DFT results

Sb2 Sn3 Te6 (C2/m, monoclinic), +0.5% biaxial strain in the (010) plane; PET-OMAD-S (machine-learned potential); energy relative to the unstrained cell: 0.466 meV/atom; mean in-plane stress, positive in tension: 0.471 GPa
Ni1 Pd1 Si2 (Pmn21, orthorhombic), +1% uniaxial strain along [001], other dimensions held; MACE-MPA-0 (machine-learned potential); energy relative to the unstrained cell: 1.014 meV/atom; uniaxial stress, positive in tension: 2.382 GPa
Nb1 O2, two-dimensional crystal, +1% biaxial strain in its plane; PET-OMAD-S (machine-learned potential); energy relative to the unstrained cell: 3.969 meV/atom; mean in-plane stress, positive in tension: 2.515 N/m
Hf1 Pt1 S4 (P2/m, monoclinic), -1.5% biaxial strain in the (100) plane; rVV10; energy relative to the unstrained cell: 4.520 meV/atom; mean in-plane stress, positive in tension: -2.209 GPa
Cd2 Mn2 Se1 Te3 (Cm, monoclinic), +1.5% biaxial strain in the (001) plane; SevenNet-0+D3(BJ) (machine-learned potential); energy relative to the unstrained cell: 1.428 meV/atom; mean in-plane stress, positive in tension: 0.480 GPa
sanmartinite (ZnWO4), +4.5% shear strain between [100] and [010]; GGA-PBE; energy relative to the unstrained cell: 1.283 meV/atom; shear stress: 0.826 GPa
Si2 Tc2 Th1 (I4/mmm, tetragonal), +0.8% biaxial strain in the (001) plane; optB86b-vdW (remark: doubtful); energy relative to the unstrained cell: 0.797 meV/atom
Na4 O5 Te1 (P-1, triclinic), -2.4% biaxial strain in the (100) plane; PET-OMat-S+D3(BJ) (machine-learned potential); energy relative to the unstrained cell: 6.898 meV/atom; mean in-plane stress, positive in tension: -3.971 GPa
Al9 Nb2 Ta1 Ti4 (Pmmm, orthorhombic), +1% biaxial strain in the (010) plane; PET-OMat-S (machine-learned potential); energy relative to the unstrained cell: 2.202 meV/atom; mean in-plane stress, positive in tension: 2.181 GPa
Ba1 Ca1 O8 W2 (I-4, tetragonal), -1% biaxial strain in the (001) plane; LDA; energy relative to the unstrained cell: 1.329 meV/atom; mean in-plane stress, positive in tension: -1.547 GPa
trigonal Te, +2.4% biaxial strain in the (0001) plane; PET-OMAD-S+D3(BJ) (machine-learned potential) (remark: doubtful: it relaxed to a cell whose proportions differ from the given one's by over 8%); energy relative to the unstrained cell: -0.130 meV/atom; mean in-plane stress, positive in tension: -0.056 GPa
PbSnSSe (R3m), +1.6% biaxial strain in the (0001) plane, other dimensions held; PBE+SOC; energy relative to the unstrained cell: 4.417 meV/atom; mean in-plane stress, positive in tension: 1.569 GPa